Computed values

r2SCAN+rVV10 gives the band of the Si-O stretch of OH bonded to Si (mixed with the motion of the slab's own bonds; the lower in wavenumber of 2 such; one mode per cell) at the reacting site after the step O-SiMe3* + AlMe2(OiPr) → O-AlMe(OiPr)* + SiMe4 (earlier: SiMe3(NMe2) binds at O-H and loses NMe2 as HNMe2) on α-cristobalite SiO2(101) surface with 4.9 single silanol groups per nm² (1.6 nm² supercell) (remark: the product may have lower forms) a bond length averaged over the stretching bonds of 1.627 Å, a Cartesian spring constant between the bonded atoms along the internuclear axis of 26.6 eV/Å² and a portion of the band attributable to the stated motion of 77 %.
rev-vdW-DF2 gives the band of the symmetric C-H stretch of CH3 bonded to three Ru (one mode per cell) at the reacting site after the step GaMe3 → GaMe2* + Me* on bare (0001)-oriented Ru (1.0 nm² supercell) (remark: the product may have lower forms) a bond length averaged over the stretching bonds of 1.126 Å.
rev-vdW-DF2 predicts that the band of the Ga-O stretch of O bonded to Ga and W (one mode per cell) at the reacting site after the step O-H* + WF6 → O-WF5* + HF on amorphous InGaZnO4 surface with 6.9 OH groups per nm² (1.2 nm² supercell) (remark: one small patch, and a learned potential made the glass; the product may have lower forms) has a bond length averaged over the stretching bonds of 1.916 Å.
DFT-PBEsol gives the band of the C-C stretch of CH bonded to two C (mixed with the bend of CH bonded to two C; the highest in wavenumber of 3 such; 2 modes per cell) at the reacting site after the step O-H* + SiPh(OMe)3 → O-SiPh(OMe)2* + MeOH on hydroxylated α-Al2O3(0001) surface with 15.3 bridging OH groups per nm² (1.4 nm² supercell) (remark: the product may have lower forms) a bond length averaged over the stretching bonds of 1.397 Å.